DFT results

Mo3Si4 [I4/mmm], neutral Mo-on-Si antisite (Mo_{Si}) (10-fold site), supercell of 35 atoms by DFT (r2SCAN) → avg. 1NN radial relaxation around the defect (+ outward, − inward) 0.036 Å, largest host-atom relaxation distance 0.065 Å
Al3GaIn4Sb8 [R3m], neutral vacant Sb site (Va_{Sb}) (next to 1 Ga and 3 In), supercell of 32 atoms by DFT (r2SCAN) → avg. 1NN radial relaxation around the defect (+ outward, − inward) -0.201 Å, largest host-atom relaxation distance 0.358 Å
Cd3Se4Zn [Pm], neutral vacant Cd site (Va_{Cd}) (site 3 of 3), supercell of 32 atoms by DFT (r2SCAN) → avg. 1NN radial relaxation around the defect (+ outward, − inward) -0.193 Å, largest host-atom relaxation distance 0.276 Å
GeTi2 [P4/nmm], neutral vacant Ti site (Va_{Ti}) (8-fold site), supercell of 24 atoms by DFT (r2SCAN) → avg. 1NN radial relaxation around the defect (+ outward, − inward) -0.090 Å, largest host-atom relaxation distance 0.247 Å
In3La3Rh2 [P-1], neutral vacant Rh site (Va_{Rh}), supercell of 32 atoms by DFT (r2SCAN) → avg. 1NN radial relaxation around the defect (+ outward, − inward) -0.027 Å, largest host-atom relaxation distance 0.154 Å
Pb2Cd2S3Te [P1], neutral Cd-on-Pb antisite (next to 5 S and 1 Te), 32-atom cell by DFT (r2SCAN) → avg. 1NN radial relaxation around the defect (+ outward, − inward) -0.126 Å, largest host-atom relaxation distance 0.392 Å
Cr8Rh [I4/mmm], neutral Cr vacancy (14-fold site), 27-atom cell by DFT (r2SCAN) → avg. 1NN radial relaxation around the defect (+ outward, − inward) -0.008 Å, largest host-atom relaxation distance 0.050 Å
Au13Pt2 [P-1], neutral vacant Au site (Va_{Au}) (site 4 of 7), supercell of 30 atoms by DFT (r2SCAN) → avg. 1NN radial relaxation around the defect (+ outward, − inward) -0.056 Å, largest host-atom relaxation distance 0.129 Å
Mo5NbTi2 [I4/mmm], neutral vacant Mo site (Va_{Mo}) (next to 2 Mo, 2 Nb and 4 Ti), supercell of 32 atoms by DFT (r2SCAN) → avg. 1NN radial relaxation around the defect (+ outward, − inward) -0.040 Å, largest host-atom relaxation distance 0.065 Å
Cd3STe5Zn3 [P1], neutral vacant Te site (Va_{Te}) (site 5 of 5), supercell of 24 atoms by DFT (r2SCAN) → avg. 1NN radial relaxation around the defect (+ outward, − inward) -0.078 Å, largest host-atom relaxation distance 0.855 Å
Nb2MoN3 [P-6m2], neutral Mo vacancy, 48-atom cell by DFT (r2SCAN) → avg. 1NN radial relaxation around the defect (+ outward, − inward) 0.070 Å, largest host-atom relaxation distance 0.090 Å
CrMg2S8Y3 [R-3m], neutral vacant S site (Va_{S}) (next to 1 Mg and 3 Y), supercell of 28 atoms by DFT (r2SCAN) → avg. 1NN radial relaxation around the defect (+ outward, − inward) -0.179 Å, largest host-atom relaxation distance 0.570 Å